Simulation summary

We ran r²SCAN on N replacing O in ZnGaInO4 (P2/m) (with its cations ordered, on the O site with 2 Ga + 2 Zn neighbours at a mean 1.99 Å, net spin 2 μB at charge +3 and 1 μB at charge +2) (remark: one charge is never the lowest (negative U); the spin is unsure; such barriers missed their lab check, and real ones can be far lower) and found that its classical h⁺ capture barrier (CCD curve crossing, q_initial = +2) is 0.25 eV.
We ran r2SCAN+rVV10 on Sb(NMe2)3 adsorbed on α-cristobalite SiO2(101) with 4.9 single silanols per nm² (coverage 0.61 per nm², intact) (remark: this method missed its lab check; at best metastable, as a reacted form is lower in r2SCAN+rVV10) and found that its Ead (negative values indicate attraction to the surface) is -1.10 eV.